Relaxed structures from a DFT study of these cases:
- Si on Hf's site with added H near the interface of amorphous HfO2 on amorphous InGaZnO4
- Si on Hf's site near the interface of amorphous HfO2 on amorphous InGaZnO4

They can include metastable forms and reference structures, such as a clean host or a free molecule. Learned potentials proposed many of the starting structures, and made any amorphous part.

A periodic cell (Ga20Hf39In20O160SiZn20, charge +2), relaxed in r2SCAN:
260
Lattice="11 0 0 0 11 0 0 0 26.3517" pbc="T T T"
O 7.989 1.024 0.099
O 6.188 8.379 0.116
In 1.836 9.282 0.288
O 4.521 5.691 0.426
O 5.309 0.065 0.457
Ga 0.961 4.345 0.711
O 3.571 8.251 0.653
O 10.411 5.552 0.776
In 9.63 2.156 0.934
Zn 5.312 2.017 0.989
O 0.304 7.906 1.124
Zn 7.043 7.466 1.623
O 7.72 9.79 1.552
O 7.261 5.412 1.687
In 4.933 9.564 1.825
In 1.941 1.033 1.907
In 9.782 9.497 1.87
O 0.816 10.263 1.871
O 0.844 2.852 1.988
O 1.921 5.396 1.96
Zn 7.348 0.602 2.073
O 3.726 2.148 2.163
Ga 9.093 5.499 2.171
In 3.749 6.584 2.181
O 8.849 7.437 2.3
O 6.694 2.408 2.373
Ga 0.769 6.79 2.53
O 9.293 3.661 2.624
O 9.301 0.868 2.695
O 5.438 7.749 2.8
O 3.281 10.467 2.807
Zn 3.002 3.765 2.853
Zn 6.295 4.207 2.945
O 2.105 7.857 3.124
O 4.574 4.864 3.443
O 5.926 10.868 3.385
O 10.527 5.924 3.607
Ga 1.717 9.64 3.581
Zn 4.31 0.961 3.69
In 0.144 3.823 3.788
Zn 8.242 2.455 3.91
O 10.355 9.245 3.941
O 1.239 0.632 4.084
O 2.035 4 4.537
O 7.666 5.97 4.549
In 9.146 7.561 4.535
In 10.208 0.322 4.609
In 5.822 7.185 4.796
O 3.724 6.822 4.935
Ga 6.855 10.353 4.864
O 6.808 3.268 5.047
O 7.323 8.633 5.005
O 10.155 2.65 5.173
O 8.181 0.636 5.275
O 3.779 1.756 5.355
O 2.169 9.496 5.411
In 3.69 4.798 5.489
Ga 7.271 4.813 5.929
In 2.049 0.654 6.063
Zn 5.464 2.141 6.051
Ga 3.004 8.016 6.087
O 5.947 0.025 6.349
O 5.642 5.596 6.376
O 9.889 7.484 6.513
O 10.972 10.696 6.498
O 4.728 8.45 6.782
Zn 0.354 8.77 6.798
Ga 10.595 3.067 6.921
Ga 7.687 0.891 7.117
O 1.786 7.435 7.308
O 8.374 4.863 7.396
O 0.976 1.935 7.519
O 3.251 4.478 7.49
O 0.056 4.756 7.485
Ga 4.813 10.133 7.512
O 9.175 2.127 7.745
O 6.429 2.173 7.732
Ga 9.754 6.093 7.662
O 3.102 10.794 7.731
Zn 5.466 6.946 7.816
Zn 1.739 5.631 8.045
O 8.392 10.535 8.133
In 10.351 0.357 8.414
O 7.051 7.271 8.836
In 7.864 3.402 8.901
O 0.478 9.492 8.851
Ga 4.386 4.466 8.965
Zn 1.947 2.341 9.082
O 5.655 10.416 9.124
Ga 2.233 10.069 9.233
O 4.36 6.344 9.34
O 10.059 6.699 9.448
In 7.452 9.179 9.388
Zn 5.458 1.462 9.458
O 3.864 2.761 9.544
O 6.159 4.472 9.571
O 3.495 8.931 9.898
O 1.968 5.69 10.034
Ga 10.724 8.383 10.153
O 2.006 0.538 10.264
O 7.165 1.915 10.3
O 10.087 0.922 10.365
Ga 2.927 7.238 10.518
In 6.153 6.474 10.633
O 9.113 9.102 10.729
O 1.203 2.882 10.803
O 8.763 4.012 10.794
Ga 9.436 5.729 10.916
Ga 4.768 9.952 10.958
O 4.863 0.797 11.249
O 1.211 8.044 11.181
O 6.257 8.761 11.227
In 8.396 0.717 11.434
Ga 1.425 4.58 11.393
In 3.19 1.999 11.523
Zn 0.561 0.638 11.629
Zn 6.806 3.393 11.585
O 8.029 6.55 11.759
O 4.181 6.953 11.926
O 10.778 5.181 12.092
O 3.013 4.042 12.293
O 5.916 4.929 12.296
O 0.038 9.991 12.623
In 8.41 8.484 12.707
O 4.033 9.643 12.655
In 9.715 3.362 12.802
Ga 4.16 5.336 12.779
O 7.782 2.262 12.965
Ga 0.806 8.356 13.049
O 7.965 10.582 13.092
O 2.413 1.119 13.23
O 10.595 1.559 13.187
Zn 5.276 8.326 13.19
O 1.693 6.686 13.537
O 10.153 7.533 13.5
Zn 7.196 5.871 13.601
O 6.914 7.753 14.027
Zn 3.064 10.427 14.046
Zn 10.029 10.773 14.012
O 0.493 3.804 14.108
O 8.977 4.798 14.367
Hf 0.005 5.773 14.438
Hf 7.251 1.039 14.63
Hf 1.328 2.072 14.625
O 4.108 5.576 14.592
O 1.724 8.934 14.707
O 6.598 4.499 14.943
O 4.514 8.261 15.032
Hf 2.834 7.179 15.186
O 5.485 2.013 15.29
O 0.355 0.271 15.39
O 8.747 0.073 15.517
Hf 4.728 3.887 15.563
Si 8.042 4.219 15.648
O 6.059 10.621 15.56
O 8.356 2.598 15.731
O 2.859 3.063 15.671
O 2.977 0.068 15.873
O 1.649 5.686 15.916
O 10.217 6.34 16.144
Hf 5.922 8.736 16.361
O 0.56 2.33 16.516
Hf 9.855 1.307 16.705
Hf 1.273 9.88 16.699
Hf 4.687 0.695 16.79
O 7.674 8.04 16.954
O 7.941 4.921 17.095
O 2.423 7.975 17.09
O 10.868 8.426 17.299
O 4.949 4.192 17.413
Hf 0.64 6.506 17.504
Hf 1.97 3.441 17.601
O 0.082 4.338 17.619
O 5.219 7.329 17.722
O 4.91 9.88 17.802
O 10.499 10.779 17.85
O 6.026 1.41 18.161
O 3.511 2.022 18.177
Hf 6.88 6.242 18.221
Hf 9.08 8.858 18.204
O 2.257 10.387 18.337
O 9.386 2.06 18.485
O 2.269 5.229 18.633
O 8.033 10.507 18.739
Hf 3.582 8.55 18.892
O 1.167 2.37 19.146
Hf 5.296 3.17 19.186
O 8.281 7.235 19.275
Hf 10.317 3.714 19.366
O 10.742 6.073 19.354
O 5.959 5.221 19.636
O 1.73 7.857 19.681
Hf 9.836 0.449 19.783
Hf 2.667 0.877 19.766
Hf 6.6 0.452 19.966
O 10.054 9.168 20.007
O 6.973 2.519 20.243
O 8.733 4.66 20.207
O 4.696 1.327 20.402
Hf 1.585 5.864 20.423
O 4.402 7.556 20.486
O 3.328 9.949 20.48
O 0.71 0.185 20.677
O 4.218 3.829 20.768
O 9.891 2.252 20.905
Hf 9.401 6.486 20.919
O 0.569 4.203 20.975
O 8.312 0.296 21.136
Hf 0.828 9.14 21.089
O 6.205 9.899 21.392
O 2.466 1.963 21.538
Hf 4.824 5.716 21.513
Hf 7.859 3.551 21.763
O 0.265 7.065 21.758
O 8.187 7.75 21.91
Hf 0.594 2.301 21.979
O 2.738 6.015 22.024
O 6.674 5.185 22.182
Hf 4.361 9.216 22.177
Hf 4.311 2.356 22.361
Hf 8.102 9.713 22.429
O 2.245 8.733 22.539
O 10.247 9.549 22.619
O 9.076 5.338 22.689
O 4.221 0.196 22.821
O 6.383 2.461 22.875
O 5.256 7.351 22.982
O 4.31 4.29 23.201
O 8.919 2.813 23.364
O 0.729 0.819 23.513
Hf 7.348 6.667 23.5
Hf 1.689 7.02 23.472
O 0.619 3.411 23.626
O 8.638 0.04 24.08
O 7.332 8.728 24.093
O 3.429 2.101 24.333
Hf 9.83 4.389 24.416
Hf 10.537 10.424 24.444
O 0.234 6.026 24.543
O 4.126 9.216 24.458
O 6.244 0.314 24.573
Hf 7.441 1.994 24.599
O 3.089 6.343 24.711
Hf 4.248 0.191 24.854
O 6.023 5.829 24.863
O 0.757 8.624 24.9
Hf 1.351 2.031 25.065
O 8.669 6.297 25.076
Hf 4.099 4.34 25.167
Hf 4.731 7.411 25.302
O 5.682 3.076 25.744
O 8.341 3.603 25.667
Hf 10.277 7.252 25.826
Hf 7.378 10.008 25.779
O 10.853 3.284 25.948
O 9.404 9.201 25.927
O 10.925 0.771 25.997
O 2.374 3.689 26.035
O 2.503 0.33 26.113
Zn 6.879 4.763 26.267

A periodic cell (Ga20Hf39In20O160SiZn20, charge +2), relaxed in r2SCAN:
260
Lattice="11 0 0 0 11 0 0 0 26.3517" pbc="T T T"
O 7.906 1.016 0.091
O 6.094 8.397 0.123
In 1.741 9.309 0.275
O 5.199 0.102 0.478
O 4.417 5.705 0.451
Ga 0.891 4.351 0.724
O 3.473 8.274 0.675
In 9.559 2.176 0.913
O 10.367 5.586 0.862
Zn 5.221 2.045 1.009
O 0.222 7.959 1.137
Zn 6.982 7.504 1.626
O 7.627 9.803 1.563
O 7.193 5.436 1.7
In 4.839 9.593 1.836
In 1.885 1.065 1.921
In 9.715 9.578 1.869
O 0.756 10.311 1.87
Zn 7.262 0.627 2.044
O 0.754 2.864 1.996
O 1.851 5.398 1.985
O 3.663 2.178 2.211
Ga 9.014 5.527 2.236
In 3.656 6.616 2.21
O 6.656 2.452 2.332
O 8.791 7.483 2.292
Ga 0.681 6.802 2.513
O 9.242 0.868 2.659
O 9.232 3.68 2.655
O 5.364 7.781 2.795
Zn 2.957 3.801 2.909
Zn 6.206 4.232 2.95
O 3.21 10.478 2.858
O 2.01 7.873 3.141
O 5.867 10.929 3.384
O 4.51 4.92 3.475
O 10.455 5.962 3.637
Ga 1.618 9.657 3.607
Zn 4.218 0.967 3.741
In 0.101 3.866 3.808
Zn 8.166 2.48 3.882
O 10.321 9.325 3.939
O 1.207 0.671 4.108
O 7.638 6.043 4.514
In 9.105 7.644 4.529
In 10.18 0.406 4.624
O 1.991 4.035 4.585
In 5.761 7.246 4.777
Ga 6.827 10.436 4.856
O 6.747 3.325 5.006
O 3.645 6.871 4.983
O 7.274 8.707 4.987
O 10.162 2.692 5.218
O 8.157 0.731 5.25
O 3.715 1.776 5.405
O 2.04 9.505 5.462
In 3.631 4.855 5.562
Ga 7.247 4.868 5.876
In 1.977 0.705 6.124
Zn 5.409 2.217 6.063
Ga 2.959 8.072 6.149
O 5.952 0.146 6.333
O 5.617 5.644 6.318
O 9.887 7.601 6.481
O 10.932 10.829 6.544
O 4.72 8.551 6.711
Zn 0.344 8.894 6.803
Ga 10.565 3.156 6.968
Ga 7.711 1.032 7.108
O 0.036 4.869 7.422
O 8.324 4.941 7.361
O 1.78 7.551 7.448
Ga 4.831 10.216 7.482
O 3.231 4.558 7.578
Ga 9.708 6.19 7.607
O 0.927 2.017 7.661
O 6.417 2.299 7.719
Zn 5.519 7.03 7.701
O 9.141 2.235 7.784
O 3.106 10.834 7.75
Zn 1.698 5.705 8.078
O 8.442 10.69 8.145
In 10.357 0.536 8.519
O 7.178 7.31 8.633
In 7.722 3.557 8.922
O 0.531 9.706 8.917
O 5.724 10.471 9.045
Zn 1.924 2.438 9.219
Ga 4.164 4.609 9.236
O 4.465 6.545 9.23
In 7.526 9.214 9.232
O 10.188 6.819 9.327
Ga 2.329 10.127 9.295
Zn 5.479 1.463 9.427
O 3.851 2.739 9.579
O 6.024 4.528 9.944
O 3.581 9.011 10.018
O 2.386 5.478 10.067
Ga 10.818 8.449 10.096
O 7.173 2.006 10.315
O 2.087 0.6 10.363
O 9.151 4.055 10.354
In 6.276 6.633 10.502
Ga 3.097 7.233 10.508
O 10.002 1.07 10.579
O 9.187 9.167 10.663
Ga 9.614 5.763 10.777
O 1.065 2.955 10.924
O 1.335 7.998 11.062
O 6.447 8.805 11.067
Ga 4.906 9.884 11.1
O 5.074 0.718 11.298
In 8.163 0.505 11.38
O 8.119 6.497 11.527
Zn 0.619 0.512 11.622
In 3.403 1.883 11.573
Ga 1.664 4.558 11.6
Zn 6.686 3.189 11.797
O 0.08 5.501 11.843
O 4.485 6.793 11.849
In 10.021 2.994 11.985
O 3.376 3.945 12.12
In 8.481 8.41 12.611
O 0.155 9.906 12.569
Ga 4.381 5.26 12.822
O 4.238 9.46 12.789
O 7.975 2.068 12.891
Ga 0.944 8.279 12.969
O 6.002 4.401 13.091
O 7.882 10.431 13.109
O 10.943 1.612 13.261
O 9.319 4.614 13.296
O 2.791 1.097 13.382
O 1.918 6.697 13.395
O 10.264 7.506 13.502
Zn 5.443 8.206 13.478
O 1.161 3.985 13.608
Zn 7.626 5.588 13.556
O 7.089 7.426 13.795
Zn 10.393 10.78 14.035
Hf 0.008 5.63 14.065
Zn 3.281 10.339 14.162
Hf 1.569 2.24 14.462
Hf 7.46 0.997 14.611
O 4.106 5.565 14.644
O 1.815 8.912 14.7
O 5.767 2.182 15.107
Hf 2.859 7.179 15.181
O 4.649 8.216 15.319
O 9.047 0.095 15.393
Hf 5.227 4.083 15.446
O 0.723 0.322 15.467
O 7.141 4.86 15.463
O 9.775 5.052 15.613
O 6.149 10.775 15.743
O 8.578 2.605 15.777
O 3.3 2.911 15.81
O 1.314 5.96 15.811
O 3.309 10.791 16.059
O 0.618 2.677 16.19
Si 8.488 4.221 16.155
Hf 4.659 1.154 16.574
Hf 10.14 1.316 16.586
Hf 5.85 8.976 16.737
Hf 1.32 9.797 16.712
O 7.537 7.988 16.907
O 2.474 7.915 17.147
O 10.786 8.196 17.112
O 5.376 4.314 17.391
Hf 1.955 3.386 17.589
O 0.162 4.486 17.715
O 8.309 4.569 17.745
Hf 0.839 6.559 17.689
O 10.553 10.675 17.761
O 5.136 7.396 17.961
O 5.981 1.474 18.068
Hf 9.044 8.715 18.141
O 3.556 2.149 18.249
Hf 6.712 6.105 18.217
O 9.414 1.988 18.322
O 5.102 9.955 18.438
O 2.246 10.29 18.375
O 8 10.377 18.566
O 2.306 5.211 18.665
O 1.13 2.147 18.873
Hf 3.573 8.524 19.023
Hf 5.278 3.175 19.198
Hf 9.959 3.777 19.219
O 8.15 7.16 19.216
O 10.634 6.123 19.366
Hf 9.718 0.398 19.645
O 1.651 7.73 19.617
Hf 2.611 0.838 19.727
Hf 6.379 0.236 19.762
O 5.865 5.274 19.752
O 10.033 9.002 19.931
O 6.888 2.482 20.213
O 4.617 1.253 20.392
O 8.632 4.721 20.369
Hf 1.451 5.742 20.493
O 0.55 0.166 20.633
O 3.041 9.898 20.614
O 4.261 7.567 20.66
O 9.732 2.216 20.76
O 4.174 3.798 20.797
O 0.438 4.063 20.777
O 8.161 0.151 20.935
Hf 9.293 6.582 20.921
Hf 0.796 9.124 21.055
O 6.036 9.871 21.425
O 2.325 1.965 21.451
Hf 4.715 5.687 21.612
Hf 7.676 3.52 21.752
O 0.199 7.013 21.769
Hf 0.42 2.223 21.882
O 8.004 7.779 21.882
O 2.6 5.929 22.072
Hf 4.185 2.312 22.346
O 6.564 5.162 22.275
Hf 4.223 9.196 22.26
Hf 7.949 9.738 22.394
O 2.109 8.689 22.6
O 10.129 9.541 22.566
O 4.086 0.198 22.845
O 8.984 5.473 22.769
O 6.238 2.423 22.885
O 5.141 7.342 23.083
O 4.202 4.268 23.225
O 8.788 2.823 23.307
O 0.63 0.797 23.464
O 0.459 3.38 23.535
Hf 7.273 6.678 23.545
Hf 1.56 6.989 23.509
O 8.534 0.067 24.03
O 7.266 8.73 24.107
O 3.306 2.098 24.318
Hf 9.73 4.388 24.373
Hf 10.43 10.409 24.389
O 4.007 9.232 24.5
O 6.143 0.295 24.583
Hf 7.337 1.976 24.585
O 0.118 6.01 24.6
O 2.985 6.336 24.737
Hf 4.142 0.213 24.879
O 5.93 5.821 24.902
O 0.637 8.613 24.906
Hf 1.232 2.048 25.011
Hf 4.019 4.338 25.191
O 8.543 6.303 25.177
Hf 4.626 7.404 25.329
O 8.262 3.579 25.643
O 5.595 3.069 25.747
Hf 7.293 10 25.776
O 10.809 0.794 25.931
O 10.776 3.326 25.931
Hf 10.169 7.255 25.877
O 9.311 9.229 25.93
O 2.284 3.68 26.028
O 2.399 0.36 26.122
Zn 6.848 4.778 26.273

A periodic cell (Ga20Hf39In20O160SiZn20), relaxed in r2SCAN:
260
Lattice="11 0 0 0 11 0 0 0 26.3517" pbc="T T T"
O 7.895 1.045 0.07
O 6.072 8.411 0.117
In 1.737 9.323 0.264
O 5.187 0.106 0.476
O 4.401 5.717 0.458
Ga 0.884 4.358 0.725
O 3.461 8.285 0.683
In 9.54 2.181 0.905
O 10.37 5.6 0.875
Zn 5.242 2.039 1.014
O 0.227 7.973 1.132
O 7.633 9.801 1.546
Zn 6.993 7.526 1.61
O 7.197 5.456 1.69
In 4.849 9.602 1.841
In 1.889 1.073 1.92
In 9.706 9.598 1.867
O 0.753 10.322 1.861
O 0.77 2.879 2.001
O 1.851 5.408 1.982
Zn 7.279 0.627 2.076
O 3.668 2.183 2.209
Ga 9.008 5.539 2.246
In 3.65 6.633 2.212
O 8.807 7.49 2.3
O 6.64 2.461 2.361
Ga 0.673 6.807 2.502
O 9.269 0.88 2.651
O 9.232 3.689 2.655
O 5.37 7.784 2.786
O 3.204 10.482 2.848
Zn 2.957 3.808 2.895
Zn 6.194 4.249 2.908
O 1.999 7.873 3.151
O 5.846 10.906 3.408
O 4.51 4.933 3.467
O 10.468 5.963 3.644
Ga 1.609 9.663 3.597
Zn 4.224 0.972 3.741
In 0.109 3.876 3.807
Zn 8.143 2.495 3.869
O 10.347 9.345 3.936
O 1.224 0.689 4.1
O 7.664 6.042 4.501
In 9.128 7.656 4.514
In 10.195 0.433 4.613
O 2.005 4.046 4.577
In 5.792 7.248 4.755
Ga 6.835 10.439 4.859
O 6.76 3.321 5.045
O 3.674 6.894 4.973
O 7.296 8.711 4.987
O 8.169 0.738 5.233
O 10.18 2.694 5.212
O 3.738 1.784 5.412
In 3.65 4.872 5.541
O 2.062 9.522 5.452
Ga 7.271 4.876 5.874
In 2.001 0.712 6.113
Zn 5.426 2.223 6.094
Ga 2.994 8.098 6.139
O 5.983 0.164 6.342
O 5.644 5.668 6.305
O 9.922 7.613 6.454
O 10.961 10.846 6.528
O 4.746 8.587 6.7
Zn 0.373 8.907 6.788
Ga 10.582 3.165 6.96
Ga 7.742 1.041 7.099
O 0.086 4.882 7.344
O 8.361 4.948 7.344
O 1.816 7.562 7.43
Ga 4.871 10.238 7.501
O 0.954 2.029 7.646
O 3.259 4.566 7.55
Ga 9.751 6.189 7.566
Zn 5.572 7.072 7.673
O 3.142 10.855 7.747
O 9.167 2.232 7.766
O 6.452 2.293 7.75
Zn 1.724 5.719 8.062
O 8.491 10.685 8.101
In 10.392 0.539 8.508
O 7.215 7.356 8.61
In 7.754 3.561 8.942
O 0.585 9.711 8.883
O 5.778 10.499 9.051
Zn 1.993 2.458 9.164
Ga 4.21 4.638 9.196
O 4.506 6.594 9.191
In 7.581 9.249 9.241
O 10.287 6.813 9.263
Ga 2.373 10.144 9.293
Zn 5.535 1.488 9.462
O 3.894 2.766 9.564
O 6.053 4.565 9.853
O 2.455 5.498 10.021
O 3.64 9.053 10.032
O 9.358 4.045 10.147
Ga 10.885 8.435 10.054
O 2.079 0.607 10.346
O 7.256 2.015 10.382
In 6.317 6.647 10.47
Ga 3.158 7.259 10.475
O 10.061 1.081 10.564
O 9.262 9.14 10.613
Ga 9.69 5.744 10.699
O 1.218 2.99 10.905
O 1.397 7.983 11.021
O 6.516 8.858 11.082
Ga 4.954 9.921 11.138
O 5.043 0.769 11.29
O 8.181 6.462 11.406
In 8.268 0.501 11.479
Zn 0.632 0.402 11.624
In 3.355 1.929 11.562
Ga 1.752 4.643 11.586
O 0.125 5.454 11.79
O 4.538 6.797 11.815
Zn 6.619 3.039 11.902
In 10.223 3.071 11.85
O 3.408 3.986 12.136
In 8.511 8.3 12.557
O 0.225 9.843 12.598
Ga 4.435 5.285 12.827
O 4.328 9.476 12.826
Ga 0.963 8.198 12.949
O 7.684 1.852 13.028
O 6.002 4.353 13.088
O 10.856 1.544 13.19
O 9.285 4.431 13.198
O 8.27 10.312 13.156
O 2.783 1.087 13.367
O 1.954 6.634 13.359
O 10.284 7.416 13.449
Zn 7.662 5.458 13.549
Zn 5.467 8.155 13.516
O 1.107 3.891 13.6
O 7.098 7.307 13.711
Hf 10.898 5.512 14.032
Zn 10.184 10.682 13.985
Zn 3.267 10.308 14.152
Hf 1.441 2.115 14.411
O 4.127 5.582 14.639
O 1.818 8.858 14.698
Hf 7.403 1.071 14.819
O 5.73 2.21 15.249
Hf 2.824 7.134 15.185
O 4.621 8.193 15.343
O 0.59 0.224 15.408
O 8.957 0.089 15.547
Hf 5.164 4.099 15.526
O 7.08 4.847 15.503
O 9.67 5.231 15.623
O 8.592 2.663 15.819
O 1.295 5.878 15.781
O 6.045 10.768 15.757
O 3.302 2.922 15.88
O 3.201 10.818 16.039
O 0.638 2.589 16.182
Si 8.478 4.299 16.177
Hf 4.556 1.161 16.623
Hf 10.123 1.296 16.628
Hf 1.28 9.762 16.694
Hf 5.805 8.972 16.757
O 7.499 7.996 16.922
O 10.746 8.175 17.103
O 2.411 7.87 17.151
O 5.327 4.363 17.46
Hf 1.9 3.374 17.593
Hf 0.754 6.472 17.631
O 0.119 4.408 17.744
O 8.271 4.591 17.78
O 10.541 10.656 17.804
O 5.098 7.404 17.989
O 5.941 1.482 18.082
Hf 9.023 8.72 18.145
Hf 6.682 6.112 18.244
O 3.516 2.148 18.294
O 9.363 1.965 18.354
O 5.045 9.971 18.44
O 2.218 10.272 18.365
O 2.275 5.243 18.65
O 7.963 10.373 18.584
O 1.09 2.105 18.882
Hf 3.518 8.514 19.024
Hf 5.248 3.18 19.222
Hf 9.931 3.776 19.217
O 8.12 7.177 19.229
O 10.598 6.142 19.369
Hf 9.694 0.393 19.671
Hf 2.573 0.823 19.738
O 1.622 7.755 19.656
Hf 6.35 0.242 19.766
O 5.848 5.294 19.794
O 9.997 9.007 19.949
O 6.866 2.498 20.22
O 4.598 1.257 20.411
O 8.616 4.734 20.398
Hf 1.422 5.759 20.465
O 3.013 9.901 20.622
O 0.532 0.162 20.653
O 4.234 7.58 20.674
O 9.713 2.211 20.782
O 4.15 3.807 20.814
O 0.422 4.07 20.777
Hf 9.272 6.594 20.92
O 8.126 0.163 20.95
Hf 0.771 9.119 21.064
O 6.011 9.872 21.429
O 2.309 1.968 21.455
Hf 4.692 5.701 21.626
Hf 7.651 3.535 21.759
O 0.171 7.019 21.782
Hf 0.405 2.241 21.88
O 7.974 7.786 21.889
O 2.573 5.93 22.058
O 6.543 5.171 22.299
Hf 4.2 9.198 22.261
Hf 4.167 2.317 22.353
Hf 7.923 9.743 22.402
O 2.09 8.69 22.61
O 10.103 9.542 22.574
O 4.066 0.201 22.849
O 8.966 5.496 22.794
O 6.215 2.43 22.889
O 5.119 7.356 23.091
O 4.182 4.277 23.238
O 8.771 2.838 23.309
O 0.616 0.808 23.466
O 0.444 3.391 23.54
Hf 1.546 6.983 23.5
Hf 7.262 6.69 23.557
O 8.523 0.08 24.025
O 7.253 8.742 24.117
O 3.292 2.1 24.322
Hf 9.718 4.4 24.374
Hf 10.413 10.417 24.387
O 3.98 9.241 24.509
O 6.132 0.302 24.58
Hf 7.33 1.984 24.59
O 0.107 6.016 24.61
O 2.97 6.343 24.736
Hf 4.135 0.219 24.881
O 5.916 5.835 24.908
O 0.627 8.621 24.904
Hf 1.22 2.054 25.012
Hf 4.014 4.351 25.203
O 8.53 6.326 25.198
Hf 4.611 7.415 25.337
O 8.256 3.599 25.64
O 5.587 3.078 25.752
Hf 7.285 10.018 25.793
O 10.801 0.801 25.931
O 10.766 3.333 25.939
Hf 10.165 7.27 25.881
O 9.308 9.24 25.919
O 2.275 3.688 26.027
O 2.39 0.374 26.122
Zn 6.849 4.799 26.268
